Calculated properties

formula	symmetry	theory	result
Zn₄Au₃Cu₂	Immm	r2SCAN meta-GGA	product of resistivity and electron mean free path along the least favourable axis 9.80 ×10⁻¹⁶ Ω m²
Nd₂W₃O₁₂ (neodymium tungstate)	C2/c	r2SCAN meta-GGA	me* 2.00 m_0
VTi₂Mg₃N₆	P-1	r2SCAN meta-GGA	average Bader volume of Mg 4.5 Å³; average Bader volume of Ti 7.2 Å³; average Bader volume of V 7.4 Å³; average Bader volume of N 13.4 Å³
Cr₃MnCu₂O₈	R-3m	r2SCAN+U	zz component of the Cu electric-field-gradient tensor in its principal axis system 12.9 ×10²¹ V/m²; EFG asymmetry (Cu) 0.00; magnitude of the Cu quadrupole coupling constant 68.4 MHz; highest Cu NQR frequency 34.2 MHz; zz component of the Mn electric-field-gradient tensor in its principal axis system -1.83 ×10²¹ V/m²; EFG asymmetry (Mn) 0.00
Au₄Pt₂Ca	I4/mmm	r2SCAN meta-GGA	5d-projected electron count per Pt site in the occupied bands 9.2; centre of gravity of the occupied Pt 5d states with respect to the Fermi energy -2.72 eV; 5d-projected electron count per Au site in the occupied bands 9.8; centre of gravity of the occupied Au 5d states with respect to the Fermi energy -4.42 eV
CuFe₃Sc₂	P6₃/mmc	r2SCAN meta-GGA	heat of formation -0.12 eV/atom
La2AgInTe5	Cmc21	HSE06 hybrid DFT	calculated band-gap energy 1.05 eV
C₇H₁₅NaO₇Te	P2₁	r2SCAN+rVV10	average volume per atom 9.1 Å^3/atom